Calculated properties

[binary-encounter-Bethe (BEB) theory on G0W0 levels//ωB97X-D3(BJ)] gaseous CuCp(PH3), name: (cyclopentadienyl)(phosphine)copper (remark: not checked against measurements): 50 eV total electron ionisation (EI) cross-section = 19.4 Å², 70 eV total electron ionisation (EI) cross-section = 20.7 Å², 100 eV total electron ionisation (EI) cross-section = 20.5 Å², 200 eV total electron ionisation (EI) cross-section = 17.0 Å², 500 eV total electron ionisation (EI) cross-section = 10.6 Å², 1000 eV total electron ionisation (EI) cross-section = 6.60 Å²